Computed values

Compound  Symmetry  System  Functional  Remark  Effective mass of electrons [m0]
ZnN6  C2  -3% biaxial strain in the (001) plane  AM05  doubtful  1.50